Simulation summary

At the r2SCAN+rVV10 level, C22H20CoN6O10 in P-1, No. 2 shows an average QTAIM atomic volume of Co of 9.4 Å3, an average QTAIM atomic volume of C of 8.9 Å3, an average QTAIM atomic volume of O of 16.6 Å3, an average QTAIM atomic volume of N of 13.7 Å3 and an average QTAIM atomic volume of H of 4.4 Å3.
According to r2SCAN meta-GGA, Ba3Sc4O9 in R-3m, No. 166 has an average QTAIM atomic volume of Ba of 23.3 Å3, an average QTAIM atomic volume of Sc of 8.5 Å3 and an average QTAIM atomic volume of O of 14.0 Å3.
At the r2SCAN meta-GGA level, Th2Rh5Ge2 in P4/mmm, No. 123 shows an average QTAIM atomic volume of Th of 20.0 Å3, an average QTAIM atomic volume of Rh of 18.1 Å3 and an average QTAIM atomic volume of Ge of 15.0 Å3.
According to r2SCAN meta-GGA, Na2UO4 in Pbca, No. 61 has an average QTAIM atomic volume of Na of 8.8 Å3, an average QTAIM atomic volume of U of 14.4 Å3 and an average QTAIM atomic volume of O of 17.1 Å3.
At the r2SCAN meta-GGA level, V4FeIr5 in P4/mmm, No. 123 shows an average QTAIM atomic volume of V of 9.1 Å3, an average QTAIM atomic volume of Fe of 9.6 Å3 and an average QTAIM atomic volume of Ir of 18.2 Å3.
At the r2SCAN meta-GGA level, La3CoGa3Si2 in P-62m, No. 189 shows an average QTAIM atomic volume of La of 22.2 Å3, an average QTAIM atomic volume of Co of 17.0 Å3, an average QTAIM atomic volume of Ga of 19.9 Å3 and an average QTAIM atomic volume of Si of 25.7 Å3.
According to r2SCAN+rVV10, Bi2CuSnSe5 in Cmc2_1, No. 36 has an average QTAIM atomic volume of Bi of 25.4 Å3, an average QTAIM atomic volume of Cu of 14.6 Å3, an average QTAIM atomic volume of Sn of 20.5 Å3 and an average QTAIM atomic volume of Se of 29.1 Å3.
According to r2SCAN+U, Ni2Fe3Cr(PO4)6 in R3, No. 146 has an average QTAIM atomic volume of Ni of 10.1 Å3, an average QTAIM atomic volume of Fe of 7.4 Å3, an average QTAIM atomic volume of Cr of 6.6 Å3, an average QTAIM atomic volume of P of 2.8 Å3 and an average QTAIM atomic volume of O of 14.8 Å3.
According to r2SCAN meta-GGA, V2Pd8Sb in C2/m, No. 12 has an average QTAIM atomic volume of V of 10.3 Å3, an average QTAIM atomic volume of Pd of 16.2 Å3 and an average QTAIM atomic volume of Sb of 17.1 Å3.
At the r2SCAN meta-GGA level, Tb2CuGe6 in Amm2 shows an average QTAIM atomic volume of Tb of 17.3 Å3, an average QTAIM atomic volume of Cu of 13.9 Å3 and an average QTAIM atomic volume of Ge of 21.1 Å3.
At the r2SCAN meta-GGA level, Ti4C2ON in R-3m, No. 166 shows an average QTAIM atomic volume of Ti of 7.9 Å3, an average QTAIM atomic volume of C of 12.2 Å3, an average QTAIM atomic volume of O of 11.4 Å3 and an average QTAIM atomic volume of N of 11.6 Å3.
At the r2SCAN meta-GGA level, TiRhAuZn in P4mm, No. 99 shows an average QTAIM atomic volume of Ti of 9.8 Å3, an average QTAIM atomic volume of Rh of 18.4 Å3, an average QTAIM atomic volume of Au of 21.0 Å3 and an average QTAIM atomic volume of Zn of 11.6 Å3.
According to r2SCAN+rVV10, C16H30Al2N2O2 in P-1 has an average QTAIM atomic volume of N of 13.6 Å3, an average QTAIM atomic volume of H of 6.6 Å3, an average QTAIM atomic volume of Al of 4.5 Å3, an average QTAIM atomic volume of C of 10.8 Å3 and an average QTAIM atomic volume of O of 16.7 Å3.
According to r2SCAN meta-GGA, Zr2AsP in R3m, No. 160 has an average QTAIM atomic volume of Zr of 14.4 Å3, an average QTAIM atomic volume of As of 26.0 Å3 and an average QTAIM atomic volume of P of 23.1 Å3.
According to r2SCAN+rVV10, CsKZnI4 in P2_1/m, No. 11 has an average QTAIM atomic volume of Cs of 41.7 Å3, an average QTAIM atomic volume of K of 23.2 Å3, an average QTAIM atomic volume of Zn of 15.0 Å3 and an average QTAIM atomic volume of I of 53.9 Å3.
At the r2SCAN meta-GGA level, Hf6C5 in C2/m, No. 12 shows an average QTAIM atomic volume of Hf of 13.2 Å3 and an average QTAIM atomic volume of C of 14.2 Å3.
At the r2SCAN+rVV10 level, TlAgCdCl6 in P-31c shows an average QTAIM atomic volume of Tl of 17.8 Å3, an average QTAIM atomic volume of Ag of 19.3 Å3, an average QTAIM atomic volume of Cd of 15.7 Å3 and an average QTAIM atomic volume of Cl of 28.5 Å3.
At the r2SCAN meta-GGA level, Ba6Ag16N in Im-3m, No. 229 shows an average QTAIM atomic volume of Ba of 26.5 Å3, an average QTAIM atomic volume of Ag of 23.1 Å3 and an average QTAIM atomic volume of N of 20.0 Å3.
At the r2SCAN meta-GGA level, MoFe6Al5 in Cmmm, No. 65 shows an average QTAIM atomic volume of Mo of 14.9 Å3, an average QTAIM atomic volume of Fe of 16.7 Å3 and an average QTAIM atomic volume of Al of 6.8 Å3.
According to r2SCAN meta-GGA, Rb2Au3Tl in Pmma, No. 51 has an average QTAIM atomic volume of Rb of 27.4 Å3, an average QTAIM atomic volume of Au of 29.7 Å3 and an average QTAIM atomic volume of Tl of 34.3 Å3.
At the r2SCAN meta-GGA level, BaOsO3 in Pm-3m shows an average QTAIM atomic volume of Ba of 20.4 Å3, an average QTAIM atomic volume of Os of 11.5 Å3 and an average QTAIM atomic volume of O of 11.2 Å3.
According to r2SCAN+U, Bi2FeSbO8 in Cmmm, No. 65 has an average QTAIM atomic volume of Bi of 14.8 Å3, an average QTAIM atomic volume of Fe of 8.4 Å3, an average QTAIM atomic volume of Sb of 9.6 Å3 and an average QTAIM atomic volume of O of 13.8 Å3.
According to r2SCAN+rVV10, Sc3HfBi4 in Cmmm, No. 65 has an average QTAIM atomic volume of Sc of 12.7 Å3, an average QTAIM atomic volume of Hf of 17.1 Å3 and an average QTAIM atomic volume of Bi of 39.1 Å3.
According to r2SCAN+rVV10, Cs3SbBr7 in P4/mbm, No. 127 has an average QTAIM atomic volume of Cs of 40.7 Å3, an average QTAIM atomic volume of Sb of 17.4 Å3 and an average QTAIM atomic volume of Br of 41.1 Å3.
According to r2SCAN+U, TlBi2NiO6 in R3, No. 146 has an average QTAIM atomic volume of Tl of 16.1 Å3, an average QTAIM atomic volume of Bi of 17.4 Å3, an average QTAIM atomic volume of Ni of 9.3 Å3 and an average QTAIM atomic volume of O of 13.1 Å3.
At the r2SCAN+U level, Sr6YCr(BO3)6 in R-3, No. 148 shows an average QTAIM atomic volume of Sr of 16.3 Å3, an average QTAIM atomic volume of Y of 12.3 Å3, an average QTAIM atomic volume of Cr of 7.8 Å3, an average QTAIM atomic volume of B of 1.5 Å3 and an average QTAIM atomic volume of O of 14.8 Å3.
At the r2SCAN meta-GGA level, BiMgTaO5 in Pbca, No. 61 shows an average QTAIM atomic volume of Bi of 19.2 Å3, an average QTAIM atomic volume of Mg of 5.0 Å3, an average QTAIM atomic volume of Ta of 9.2 Å3 and an average QTAIM atomic volume of O of 13.8 Å3.
At the r2SCAN meta-GGA level, CaCuSi in Imm2 shows an average QTAIM atomic volume of Ca of 13.2 Å3, an average QTAIM atomic volume of Cu of 18.0 Å3 and an average QTAIM atomic volume of Si of 23.5 Å3.
At the r2SCAN meta-GGA level, La8GaGe2 in C2/m, No. 12 shows an average QTAIM atomic volume of La of 29.5 Å3, an average QTAIM atomic volume of Ga of 35.1 Å3 and an average QTAIM atomic volume of Ge of 33.3 Å3.
According to r2SCAN meta-GGA, Ag5Au4Al in P-1, No. 2 has an average QTAIM atomic volume of Ag of 16.2 Å3, an average QTAIM atomic volume of Au of 20.3 Å3 and an average QTAIM atomic volume of Al of 9.2 Å3.
According to r2SCAN meta-GGA, NiPd14Ag in Amm2 has an average QTAIM atomic volume of Ni of 11.6 Å3, an average QTAIM atomic volume of Pd of 15.2 Å3 and an average QTAIM atomic volume of Ag of 14.7 Å3.
According to r2SCAN+rVV10, YZnInTe3 in Cmcm has an average QTAIM atomic volume of Y of 16.2 Å3, an average QTAIM atomic volume of Zn of 16.0 Å3, an average QTAIM atomic volume of In of 29.1 Å3 and an average QTAIM atomic volume of Te of 41.2 Å3.